Relaxed structures from a DFT study of InMe3 adsorbed on a free monolayer of MoSe2

They can include metastable forms and reference structures, such as a clean host or a free molecule. Learned potentials proposed many of the starting structures, and made any amorphous part.

A slab (C3H9InMo16Se32), relaxed in r2SCAN+rVV10 with the first atom held:
61
Lattice="13.2216 0 0 -6.6108 11.4502 0 0 0 24" pbc="T T F"
Se 1.653 0.954 5
Se 4.959 0.954 5
Se 8.266 0.953 5.002
Se 11.566 0.953 5.003
Se -0.001 3.818 5.002
Se 3.307 3.817 5.001
Se 6.612 3.819 5.003
Se 9.916 3.816 5.016
Se -1.651 6.676 5.004
Se 1.653 6.68 5.003
Se 4.957 6.678 5.003
Se 8.263 6.677 5.002
Se -3.305 9.541 5
Se 0 9.54 5.001
Se 3.307 9.54 5.003
Se 6.61 9.542 5.001
Mo 0 1.908 6.656
Mo 3.306 1.908 6.657
Mo 6.611 1.908 6.656
Mo 9.916 1.901 6.666
Mo -1.646 4.774 6.666
Mo 1.654 4.771 6.657
Mo 4.959 4.77 6.66
Mo 8.258 4.774 6.666
Mo -3.305 7.633 6.656
Mo 0 7.633 6.66
Mo 3.306 7.633 6.66
Mo 6.611 7.634 6.657
Mo -4.958 10.495 6.657
Mo -1.652 10.495 6.657
Mo 1.652 10.494 6.657
Mo 4.958 10.495 6.659
Se 8.257 0.948 8.313
Se 1.653 0.954 8.313
Se 4.958 0.953 8.313
Se 11.575 0.952 8.318
Se 0.009 3.813 8.313
Se 3.305 3.816 8.315
Se 6.607 3.812 8.318
Se 9.916 3.816 8.315
Se -1.653 6.684 8.319
Se 1.653 6.678 8.317
Se 4.959 6.679 8.317
Se 8.263 6.687 8.313
Se -3.305 9.541 8.313
Se 0 9.542 8.315
Se 3.305 9.542 8.317
Se 6.612 9.541 8.315
H 9.984 1.069 11.021
H 7.509 5.123 11.021
H -0.963 5.237 11.021
H 8.328 1.531 11.466
H -0.538 3.57 11.461
In 9.917 3.81 11.454
H 8.738 6.325 11.468
C 9.383 1.71 11.668
C -1.219 4.395 11.666
C 8.365 5.321 11.668
H 9.589 1.423 12.702
H -1.07 4.714 12.701
H 8.012 5.285 12.703

A slab (C3H9InMo16Se32), relaxed in r2SCAN+rVV10 with the first atom held:
61
Lattice="13.2216 0 0 -6.6108 11.4502 0 0 0 24" pbc="T T F"
Se 1.653 0.954 5
Se 4.958 0.953 4.998
Se 8.263 0.953 4.996
Se 11.568 0.953 5
Se -0.002 3.813 4.996
Se 3.306 3.815 4.996
Se 6.611 3.815 5.008
Se 9.915 3.816 4.998
Se -1.653 6.677 4.994
Se 1.653 6.679 4.994
Se 4.958 6.677 4.999
Se 8.263 6.677 4.997
Se -3.307 9.543 4.996
Se -0.001 9.54 4.994
Se 3.308 9.54 4.995
Se 6.611 9.54 5
Mo 1.651 4.77 6.649
Mo 1.653 10.492 6.649
Mo 0 1.907 6.656
Mo 3.306 1.908 6.656
Mo 6.611 1.899 6.658
Mo 9.915 1.907 6.655
Mo -1.653 4.769 6.653
Mo 4.952 4.773 6.658
Mo 8.269 4.773 6.659
Mo -3.305 7.633 6.65
Mo 0 7.632 6.651
Mo 3.305 7.632 6.653
Mo 6.611 7.631 6.656
Mo -4.958 10.495 6.656
Mo -1.653 10.494 6.652
Mo 4.958 10.494 6.655
Se 4.957 0.947 8.314
Se 8.265 0.943 8.306
Se 1.653 0.954 8.313
Se 11.568 0.953 8.313
Se 0 3.817 8.31
Se 3.296 3.818 8.307
Se 6.61 3.814 8.307
Se 9.92 3.817 8.314
Se -1.653 6.679 8.308
Se 1.651 6.678 8.308
Se 4.954 6.681 8.314
Se 8.269 6.684 8.308
Se -3.304 9.54 8.31
Se 0.001 9.539 8.308
Se 3.304 9.54 8.31
Se 6.611 9.54 8.313
H 9.013 2.45 11.049
H 4.248 2.389 11.053
H 6.579 6.544 11.072
H 7.748 1.257 11.408
In 6.614 3.793 11.448
H 3.852 4.083 11.411
H 8.247 6.039 11.42
C 8.132 2.245 11.658
C 4.515 3.255 11.661
C 7.199 5.877 11.672
H 8.446 2.236 12.706
H 4.351 2.989 12.709
H 7.056 6.146 12.723

A slab (C3H9InMo16Se32), relaxed in r2SCAN+rVV10 with the first atom held:
61
Lattice="13.2216 0 0 -6.6108 11.4502 0 0 0 24" pbc="T T F"
Se 1.653 0.954 5
Se 4.959 0.953 5
Se 8.264 0.953 4.998
Se 11.57 0.953 4.999
Se 0 3.815 4.995
Se 3.307 3.813 4.994
Se 6.613 3.815 4.995
Se 9.917 3.816 4.998
Se -1.653 6.679 4.999
Se 1.651 6.679 4.992
Se 4.962 6.679 4.993
Se 8.265 6.678 4.999
Se -3.305 9.541 5.002
Se -0.001 9.541 4.998
Se 3.306 9.541 4.993
Se 6.613 9.541 4.999
Mo 1.654 4.77 6.648
Mo 4.959 4.77 6.649
Mo 3.306 7.631 6.647
Mo 0.001 1.91 6.655
Mo 3.306 1.908 6.655
Mo 6.611 1.909 6.655
Mo 9.917 1.907 6.654
Mo -1.65 4.77 6.654
Mo 8.263 4.769 6.655
Mo -3.305 7.632 6.657
Mo 0.001 7.632 6.654
Mo 6.612 7.632 6.654
Mo -4.958 10.496 6.657
Mo -1.651 10.496 6.657
Mo 1.655 10.493 6.653
Mo 4.957 10.493 6.653
Se 1.653 0.956 8.314
Se 4.959 0.955 8.314
Se 8.264 0.95 8.309
Se 11.57 0.951 8.31
Se 0.007 3.82 8.307
Se 3.306 3.818 8.308
Se 6.606 3.819 8.308
Se 9.918 3.817 8.31
Se -1.65 6.677 8.312
Se 1.656 6.677 8.307
Se 4.957 6.677 8.307
Se 8.262 6.677 8.313
Se -3.305 9.541 8.314
Se 0.003 9.539 8.312
Se 3.306 9.533 8.305
Se 6.609 9.54 8.313
H 7.264 2.337 11.159
H -0.57 2.354 11.168
H -1.464 3.89 11.185
H 8.15 3.878 11.169
H 2.464 10.656 11.201
H 4.241 10.661 11.188
In 9.959 1.811 11.51
C -1.386 2.902 11.64
C 8.077 2.892 11.629
C 3.355 11.092 11.655
H -1.138 3.035 12.697
H 7.825 3.03 12.684
H 3.364 10.818 12.713

The free adsorbate (C3H9In), relaxed in r2SCAN+rVV10:
13
C3H9In
In 0.001 -0.001 -0.007
C -0.536 -2.102 -0.007
H -1.608 -2.249 -0.131
H -0.23 -2.56 0.936
H -0.012 -2.626 -0.808
C 2.089 0.588 -0.012
H 2.757 -0.27 -0.064
H 2.289 1.242 -0.863
H 2.316 1.154 0.893
C -1.551 1.513 0.011
H -2.234 1.36 -0.827
H -2.138 1.43 0.928
H -1.141 2.52 -0.05
